According to ωB97M-V//ωB97X-D3(BJ), gaseous GeH4 (name: germane) has an energy of the optimised, rearranged cation relative to the vertically ionised molecule of -1.99 eV.
At the ωB97M-V//ωB97X-D3(BJ) level, gaseous GeH(OH)2 (name: hydridodihydroxogermanium) shows a cation relaxation energy (E_relaxed − E_neutral geometry) of -1.21 eV and an E(anion, optimized) − E(anion, neutral geometry) of -0.81 eV.
At the ωB97M-V//ωB97X-D3(BJ) level, gaseous IrCp(CO)(py) (name: carbonyl(cyclopentadienyl)(pyridine)iridium) shows a cation relaxation energy (E_relaxed − E_neutral geometry) of -0.20 eV and an E(anion, optimized) − E(anion, neutral geometry) of -0.18 eV.
According to ωB97M-V//ωB97X-D3(BJ), gaseous SnMe3 (name: trimethyltin) has a cation relaxation energy (E_relaxed − E_neutral geometry) of -0.92 eV and an E(anion, optimized) − E(anion, neutral geometry) of -0.59 eV.
At the ωB97M-V//ωB97X-D3(BJ) level, gaseous CoOBr (name: bromooxocobalt) (remark: spin-contaminated) shows an energy of the optimised, rearranged cation relative to the vertically ionised molecule of -0.75 eV.
According to ωB97M-V//ωB97X-D3(BJ), gaseous MoO2Cl2(py) (name: dichlorodioxo(pyridine)molybdenum) has an energy of the optimised, rearranged cation relative to the vertically ionised molecule of -1.27 eV and an E(anion, optimized) − E(anion, neutral geometry) of -0.52 eV.
At the ωB97M-V//ωB97X-D3(BJ) level, gaseous SiCl3(NHtBu) (name: (tert-butylamino)trichlorosilane) shows a cation relaxation energy (E_relaxed − E_neutral geometry) of -0.55 eV.
At the ωB97M-V//ωB97X-D3(BJ) level, gaseous AlMe3(NHMe2) (name: (dimethylamine)trimethylaluminium) shows a cation relaxation energy (E_relaxed − E_neutral geometry) of -0.98 eV.
At the ωB97M-V//ωB97X-D3(BJ) level, gaseous Al(vinyl)2 (name: divinylaluminium) shows a cation relaxation energy (E_relaxed − E_neutral geometry) of -0.95 eV and an E(anion, optimized) − E(anion, neutral geometry) of -0.37 eV.
According to ωB97M-V//ωB97X-D3(BJ), gaseous CrF3 (name: chromium trifluoride) has a cation relaxation energy (E_relaxed − E_neutral geometry) of -0.31 eV and an E(anion, optimized) − E(anion, neutral geometry) of -1.09 eV.
According to ωB97M-V//ωB97X-D3(BJ), gaseous GeH2Ph (name: dihydrido(phenyl)germanium) has a cation relaxation energy (E_relaxed − E_neutral geometry) of -0.79 eV and an E(anion, optimized) − E(anion, neutral geometry) of -0.57 eV.
At the ωB97M-V//ωB97X-D3(BJ) level, gaseous La(iPrCp)2 (name: bis(isopropylcyclopentadienyl)lanthanum) shows an energy of the optimised, rearranged cation relative to the vertically ionised molecule of -0.34 eV.
According to ωB97M-V//ωB97X-D3(BJ), gaseous Ir(SiH3)(CO)2 (name: dicarbonyl(silyl)iridium) has a cation relaxation energy (E_relaxed − E_neutral geometry) of -0.58 eV and an E(anion, optimized) − E(anion, neutral geometry) of -0.22 eV.
At the ωB97M-V//ωB97X-D3(BJ) level, gaseous Ta(NtBu)(OH)2 (name: (tert-butylimido)dihydroxotantalum) shows a cation relaxation energy (E_relaxed − E_neutral geometry) of -0.51 eV and an E(anion, optimized) − E(anion, neutral geometry) of -0.06 eV.
According to ωB97M-V//ωB97X-D3(BJ), gaseous Rh(CO)(N2) (name: carbonyl(dinitrogen)rhodium) has a cation relaxation energy (E_relaxed − E_neutral geometry) of -0.17 eV and an E(anion, optimized) − E(anion, neutral geometry) of -0.15 eV.
According to ωB97M-V//ωB97X-D3(BJ), gaseous AlMeBr (name: bromo(methyl)aluminium) has a cation relaxation energy (E_relaxed − E_neutral geometry) of -0.93 eV and an E(anion, optimized) − E(anion, neutral geometry) of -0.41 eV.